DFT (PBEsol) gives scandium aluminum gallium nitride (Sc3Al2GaN6) (C2/m, monoclinic) an a-axis lattice constant of 9.701 Å, a cell parameter along the b axis of 4.308 Å, a unit-cell parameter c of 6.119 Å, a theoretical density of 4.702 g/cm³, an average nearest-neighbor distance ⟨dNN⟩ of 2.123 Å and a conventional unit cell angle β of 108.9 °. PET-MAD-S 1.6 (machine-learned potential) predicts that In3Al2BN6 (P31m, trigonal) (+0.5% axial strain in the [0001] direction) has a volume per atom of 12.0 Å^3/atom. DFT (PBE) predicts that a 2D form of ordered As2S0.5Se2.5 (remark: doubtful: it includes the strain energy of another functional's geometry) has a heat of formation of -0.11 eV per atom. optB86b-vdW gives cadmium copper oxide (CdCuO2) (R3m, rhombohedral) (+1% [0001] uniaxial strain, lateral dimensions fixed) a N(E) within ~0.2 eV of EF of 0.796 states/eV per atom, an average vF of 1.937 10⁵ m/s, a maximum site-projected spin moment of 0.000 μ_B, a strain energy per atom of 0.587 meV atom⁻¹ and a uniaxial stress (+ tensile, − compressive) of 1.736 GPa. DFT (r2SCAN) predicts that ordered Sn0.25Ge0.75O2 (P2, monoclinic) (-1% axial strain in the [001] direction) (remark: doubtful) has a mh* (harmonic average over directions) of 2.295 m_0. HSE06@PBE gives SiO2 (Ima2) (+4.5% shear strain between [001] and [100]) a calculated Eg of 7.34 eV. Experiment gives unstrained SiO2 (amorphous, fused silica) a band gap of 8.9 eV. PET-OMat-S (machine-learned potential) gives Li5GaN2Te (P4/mmm, tetragonal) a bulk elastic modulus of 37 GPa. GFN1-xTB (tight binding) predicts that niobium molybdenum rhenium sulfide (NbMo2ReS8) (Imm2, orthorhombic) (remark: doubtful: it relaxed to a cell whose proportions differ from the given one's by over 8%) has a volume per atom of 16.7 Å^3/atom.